1. monoclinic HfO2 in P21/c, Nb on Hf's site next to Si on Hf's site, charge -2, spin 1/2, about C1 symmetry, nucleus: O with 3 Hf at 2.07 to 2.15 Å, 6.22 Å from the atom with the most spin: r2SCAN on HSE06 geometries (remark: may be spin-contaminated) ¹⁷O NQCC 0.86 MHz, net spin within the atom's Voronoi cell -0.039 electrons
2. m-ZrO2, C substitutional on O paired with a F substitutional on O, charge 0, spin 1/2, on the O site with 4 Zr at a mean 2.21 Å and the O site with 3 Zr at a mean 2.09 Å, about C1 symmetry, nucleus: O with 4 Zr at 2.14 to 2.30 Å, 2.75 Å from the atom with the most spin: r2SCAN on HSE06 geometries (remark: this charge is never the stable one; the sign means little, as η is near 1) ¹⁷O NQCC -0.63 MHz